DFT results

Calculations on an unsupported (111) nanosheet comprising 4 cationic layers of orthorhombic Pca21-ZrO₂ (polar axis along c, 4 H₂O adsorbed on each surface and 1 H⁺ transferred from the positive to the negative surface per 46 Å² cell) with r2SCAN+rVV10 (remark: not checked against measurements) yield an avg. OH–cation bond length (CN 2, negative polar face) of 2.22 Å, a mean Bader charge on OH bonded to 2 cations at the negative polar face of -0.71 e, a mean Bader charge of H2O bound to no cations (at the polarization's negative face) of -0.01 e, a d_avg(H₂O–cation) for 1-coordinate H₂O at the negative polar surface of 2.36 Å and an average Bader charge q_B of H₂O attached to 1 cation on the negatively polarised face of 0.00 e.
With r2SCAN+rVV10, we obtain for a free-standing (111) film of 6 cation layers cut from polar orthorhombic (Pca21) Hf0.5Zr0.5O2 (polar axis c, Hf and Zr in alternate planes, 1×2 cell, with 2 × (OH⁻ added on the positive face and H⁺ added on the negative face) per 91 Å² cell) (remark: not checked against measurements) an average M–(μ_2-OH) bond length at the P+ surface of 2.27 Å and an avg. Bader partial charge of OH (bound to 2 cations, positive polar surface) of -0.69 e.
With r2SCAN+rVV10, we obtain for a free-standing (111) film of 3 cation layers cut from polar orthorhombic (Pca21) HfO2 (polar axis c, with 1 × (OH⁻ added on the positive face and H⁺ added on the negative face) per 45 Å² cell) (remark: not checked against measurements) an avg. OH–cation bond length (CN 2, negative polar face) of 2.19 Å and a mean Bader charge on OH bonded to 2 cations at the negative polar face of -0.70 e.